Computed values

We ran DFT-LDA on Ge1 O6 Pb3 [R-3] and found that its formation energy is -1.4 eV per atom.
We ran r2SCAN+D3(BJ) on LaCu2BiO2Se2 [P4mm] and found that its formation energy is -1.5 eV per atom.
When Si1 Ta1 [I41/amd] is calculated with mBEEF, the formation energy is -0.1 eV per atom.
When HfZr3CN2 [Imm2] is calculated with HSE06 hybrid DFT (remark: doubtful: it includes the strain energy of another functional's geometry), the formation energy is -1.4 eV per atom.
When ordered Zn0.75Cd0.25SbP [P1] is calculated with r2SCAN meta-GGA, the formation energy is 0.0 eV per atom.
When Ag2CuZn [C2/m] is calculated with HSE06 hybrid DFT, the formation energy is 0.0 eV per atom.
When BaHfSe3 [P-1] is calculated with PET-MAD-S 1.6 (machine-learned potential), the formation energy is -1.9 eV per atom.
When Sc2PtO2 [I4/mmm] is calculated with DFT (PBEsol), the formation energy is -2.5 eV per atom.
When Co1 Mo1 Si1 [P-62m] is calculated with DFT (PBEsol), the formation energy is -0.5 eV per atom.
We ran WC on cobalt disilicide (CoSi2) [P4/mmm] and found that its formation energy is -0.4 eV per atom. Experimentally, CoSi2 (Fm-3m) has a formation enthalpy of -100 kJ/mol.
When Co2 La2 Pb1 Si1 [P4mm] is calculated with N12, the formation energy is -0.5 eV per atom.
We ran MACE-MPA-0 (machine-learned potential) on Mo3 Pt1 Ti4 [Pmmm] and found that its formation energy is -0.4 eV per atom.
We ran DFT-LDA on Cu2MgGeSe4 [I-4] and found that its formation energy is -0.5 eV per atom.
When ordered In0.75Ga0.25As0.75Sb0.25 [Pm] is calculated with r2SCAN meta-GGA, the formation energy is -0.3 eV per atom.
We ran r2SCAN meta-GGA on Ge1 O6 Sc2 Zn1 [R-3] and found that its formation energy is -2.7 eV per atom.
We ran PET-OMat-S+D3(BJ) (machine-learned potential) on Al1 As4 Ga4 In1 P2 [C222] and found that its formation energy is -0.3 eV per atom.
We ran r2SCAN+rVV10 on SnCdSeTe [Pmc21] and found that its formation energy is -0.4 eV per atom.
We ran SevenNet-l3i5 (machine-learned potential) on In1 Mg6 Sn1 [P4/mmm] and found that its formation energy is -0.1 eV per atom.
We ran PET-OMAD-S (machine-learned potential) on Pd2AgSn2 [P-3m1] and found that its formation energy is -0.4 eV per atom.
When MgSnTeO6 [P312] is calculated with DFT (PBEsol), the formation energy is -1.7 eV per atom.
We ran vdW-DF3-opt2 on ZnHg3S4 [Amm2] and found that its formation energy is -0.3 eV per atom.
When WAl [Fd-3m] is calculated with DFT (PBEsol), the formation energy is 0.0 eV per atom.
When Au1 Ba2 Ca1 [P4/mmm] is calculated with BEEF-vdW, the formation energy is -0.4 eV per atom.
We ran HSE06 hybrid DFT on F6 Hg1 Sn1 [R-3] and found that its formation energy is -2.2 eV per atom.
We ran r2SCAN meta-GGA on Cu1 Sb2 [Pnnm] and found that its formation energy is 0.1 eV per atom.
When Ag1 Li1 [Fd-3m] is calculated with HSE06 hybrid DFT (remark: doubtful: it includes the strain energy of another functional's geometry), the formation energy is -0.1 eV per atom.
When pyrite-type osmium diselenide is calculated with DFT-LDA (remark: doubtful: it includes the strain energy of another functional's geometry), the formation energy is -0.3 eV per atom. As measured, it has a formation enthalpy of -120.1 kJ/mol (298.15 K).
We ran HSE06 hybrid DFT on As2 Ga1 In2 Sb1 [I-4m2] (remark: doubtful: it includes the strain energy of another functional's geometry) and found that its formation energy is -0.3 eV per atom.
We ran DFT-LDA on Cr1 V1 [Pm-3m] and found that its formation energy is -0.1 eV per atom.
We ran r2SCAN+D3(BJ) on In2 S2 Se1 [R-3m] and found that its formation energy is -0.8 eV per atom.
We ran r2SCAN+rVV10 on ordered NaMgSb0.5As0.5 [P4/nmm] (2 + 2 superlattice) and found that its formation energy is -0.7 eV per atom.
When As1 Ga4 N1 P2 [Cm] is calculated with HSE06 hybrid DFT, the formation energy is -0.4 eV per atom.